Calculated properties

Within r²SCAN+rVV10, the band of the symmetric C-H stretch of CH3 bonded to C (one mode per cell) at the reacting site after the step ZnEt2 → ZnEt* + Et* on Ru(0001), with a quarter layer of O in hcp hollows (2×2) (1.0 nm² cell) (remark: such values missed their lab check in r2SCAN+rVV10; the product may have lower forms) is found to have a harm. freq. of 2990 cm^-1, an anharmonic vibrational frequency in the Morse approximation of 2859 cm^-1 and a harmonic freq. (deuterated, H → D) of 2148 cm^-1.